Computed values

crystal & symmetry & system & theory & remark & result & experiment \\
\hline
Ir3W & Pm-3m & - & DFT-PBEsol & - & density ρ 21.97 g/cm3; average nearest-neighbour interatomic distance 2.729 Å; length of lattice vector a 3.859 Å; ⟨d_NN⟩ (W site, 12-fold coordination) 2.729 Å & - \\
TiLuSO6 & P312 & - & DFT-PBE & - & density ρ 5.863 g/cm3; average nearest-neighbour interatomic distance 1.849 Å; length of lattice vector a 4.949 Å; cell length c 4.685 Å; ⟨d_NN⟩ (Lu site, 6-fold coordination) 2.248 Å & - \\
2H-SiC & P63mc & - & DFT (r2SCAN) & - & density ρ 3.221 g/cm3; average nearest-neighbour interatomic distance 1.883 Å; length of lattice vector a 3.075 Å; cell length c 5.048 Å; shortest Si nearest-neighbor distance 1.883 Å & density = 3.2 g/cm³ (2H wurtzite, single crystal, X-ray density, X-ray diffraction), a = 3.08, c = 5.05 Å (2H (wurtzite)) \\
Zn2SSe & P-4m2 & - & DFT-PBEsol & - & density ρ 4.829 g/cm3; average nearest-neighbour interatomic distance 2.361 Å; length of lattice vector a 3.889 Å; cell length c 5.498 Å; shortest Zn nearest-neighbor distance 2.339 Å & - \\
β-gallium(II) selenide & - & - & PBE+D3(BJ) & - & density ρ 5.029 g/cm3; average nearest-neighbour interatomic distance 2.459 Å; length of lattice vector a 3.769 Å; cell length c 15.96 Å; ⟨d_NN⟩ (Se site, 3-fold coordination) 2.475 Å & density = 5.03 g/cm³ (hexagonal), a = 3.75 Å (β) \\
wurtzite tin monocarbide & - & initial structure: wurtzite & DFT (r2SCAN) & - & density ρ 6.761 g/cm3; average nearest-neighbour interatomic distance 2.182 Å; length of lattice vector a 3.564 Å; cell length c 5.836 Å; shortest Sn nearest-neighbor distance 2.182 Å & - \\
cubic AlPt3 & - & - & DFT-PBE & - & density ρ 16.91 g/cm3; average nearest-neighbour interatomic distance 2.770 Å; length of lattice vector a 3.917 Å; ⟨d_NN⟩ (Al site, 12-fold coordination) 2.770 Å & a = 3.876 Å (Cu3Au type); AlPt3 (phase not stated): density = 17.453 g/cm³ (X-ray) \\
Ba3ZrTi2Se9 & P4mm & - & DFT (r2SCAN) & - & density ρ 5.347 g/cm3; average nearest-neighbour interatomic distance 2.707 Å; length of lattice vector a 5.118 Å; cell length c 15.53 Å; first-shell ⟨d⟩ at the Se site 2.563 Å & - \\
GaAl6SbAs6 & Imm2 & - & DFT-PBE & - & density ρ 3.890 g/cm3; average nearest-neighbour interatomic distance 2.504 Å; length of lattice vector a 4.110 Å; cell length b 4.110 Å; cell length c 40.57 Å; ⟨d_NN⟩ (Sb site, 4-fold coordination) 2.635 Å & - \\
Ti3W & P2/m & - & DFT-PBEsol & - & density ρ 8.456 g/cm3; average nearest-neighbour interatomic distance 2.678 Å; length of lattice vector a 2.789 Å; cell length b 4.427 Å; cell length c 5.332 Å; β (conventional cell) 102.3 degrees & - \\
Ni3MnB2C2 & P-6m2 & - & DFT (LDA) & - & density ρ 7.299 g/cm3; average nearest-neighbour interatomic distance 1.870 Å; length of lattice vector a 3.209 Å; cell length c 7.059 Å; ⟨d_NN⟩ (Ni site, 6-fold coordination) 2.067 Å & - \\
Ta2Nb3As5 & C2/m & at 12 GPa & DFT (r2SCAN) & doubtful: the cells may differ in a second way, such as a distortion that only some of them made, so their differences needn't come from the stated change & density ρ 10.17 g/cm3; average nearest-neighbour interatomic distance 2.583 Å; minimum distance from Ta to its nearest neighbors 2.550 Å; longest Ta bond length in the first coordination shell 3.202 Å; volume strain ε_V -11.93 % & - \\
tetragonal zirconium trialuminide & - & - & DFT-PBEsol & - & density ρ 4.199 g/cm3; average nearest-neighbour interatomic distance 2.817 Å; length of lattice vector a 3.983 Å; cell length c 17.17 Å; ⟨d_NN⟩ (Zr site, 12-fold coordination) 2.892 Å & density = 4.1 g/cm³ (tetragonal), a = 4.01, c = 17.32 Å (tetragonal) \\
MoWV2Si8 & Cmm2 & - & DFT (r2SCAN) & - & density ρ 6.444 g/cm3; average nearest-neighbour interatomic distance 2.555 Å; length of lattice vector a 4.486 Å; cell length b 7.780 Å; cell length c 8.953 Å; ⟨d_NN⟩ (V site, 10-fold coordination) 2.575 Å & - \\
LISe (LiInSe2) & P3m1 & - & DFT-PBEsol & - & density ρ 4.523 g/cm3; average nearest-neighbour interatomic distance 2.516 Å; length of lattice vector a 4.172 Å; cell length c 6.810 Å; ⟨d_NN⟩ (Se site, 4-fold coordination) 2.573 Å & LiInSe2 (orthorhombic, Pna21): density = 4.47 g/cm³ \\
SnCd2Se3 & P-3m1 & - & DFT-PBE & - & density ρ 6.441 g/cm3; average nearest-neighbour interatomic distance 2.904 Å; length of lattice vector a 4.142 Å; cell length c 10.07 Å; ⟨d_NN⟩ (Cd site, 6-fold coordination) 2.885 Å & - \\
vanadium oxyphosphate (VPO5) & C2/m & - & DFT-PBEsol & - & density ρ 3.249 g/cm3; average nearest-neighbour interatomic distance 1.551 Å; length of lattice vector a 8.893 Å; cell length b 6.203 Å; cell length c 6.202 Å; β (conventional cell) 104.7 degrees & - \\
Ga3InP4 & P3m1 & - & DFT (r2SCAN) & - & density ρ 4.310 g/cm3; average nearest-neighbour interatomic distance 2.384 Å; length of lattice vector a 3.919 Å; cell length c 12.97 Å; ⟨d_NN⟩ (P site, 4-fold coordination) 2.412 Å & - \\
InGa2Sb2As & I-4m2 & - & DFT-PBE & - & density ρ 5.298 g/cm3; average nearest-neighbour interatomic distance 2.652 Å; length of lattice vector a 4.387 Å; cell length c 18.66 Å; ⟨d_NN⟩ (Sb site, 4-fold coordination) 2.749 Å & - \\
Ru5Pt & P-6m2 & - & DFT-PBEsol & - & density ρ 14.24 g/cm3; average nearest-neighbour interatomic distance 2.615 Å; length of lattice vector a 2.702 Å; cell length c 12.92 Å; ⟨d_NN⟩ (Pt site, 12-fold coordination) 2.727 Å & - \\
GST-124 (GeSb2Te4) & I-4m2 & - & DFT-PBEsol & - & density ρ 6.388 g/cm3; average nearest-neighbour interatomic distance 2.969 Å; length of lattice vector a 6.014 Å; cell length c 11.88 Å; ⟨d_NN⟩ (Sb site, 6-fold coordination) 3.018 Å & GeSb2Te4 (stable, layered, R-3m): density = 6.467 g/cm³ (calculated from lattice parameters) \\
rutile SnO2 & P42/mnm & - & DFT-PBE & - & density ρ 6.591 g/cm3; average nearest-neighbour interatomic distance 2.094 Å; length of lattice vector a 4.836 Å; cell length c 3.247 Å; ⟨d_NN⟩ (Sn site, 6-fold coordination) 2.095 Å & density = 6.85 g/cm³ (tetragonal, 298 K), a = 4.74, c = 3.19 Å (rutile) \\
VInTl2F6 & Fm-3m & - & DFT-PBEsol & - & density ρ 6.495 g/cm3; average nearest-neighbour interatomic distance 2.239 Å; length of lattice vector a 8.896 Å; ⟨d_NN⟩ (V site, 6-fold coordination) 1.938 Å & - \\
SnSi2O6 & C222 & - & DFT-PBEsol & - & density ρ 3.058 g/cm3; average nearest-neighbour interatomic distance 1.661 Å; length of lattice vector a 5.240 Å; cell length b 9.543 Å; cell length c 5.883 Å; ⟨d_NN⟩ (Sn site, 4-fold coordination) 1.924 Å & - \\